* ZrSiC2 (space group R3m): PBEsol0 calculated electronic band gap 2.0 eV